With r²SCANh, we obtain for Mg16TeSe8S7 [I-42m] a net spin moment of 0.00 μ_B/atom.
Calculations on Ge1 Pd2 [I4/mmm, No. 139] with r2SCAN meta-GGA yield a net spin moment of 0.00 μ_B/atom.
Calculations on Co1 Mg30 Mn1 O32 [P4/mmm, No. 123] with r²SCAN+U (remark: the magnetic order is undecided) yield a net spin moment of 0.03 μ_B/atom.
With r2SCAN meta-GGA, we obtain for calcium molybdate [P4/nbm, No. 125] a net spin moment of 0.00 μ_B/atom.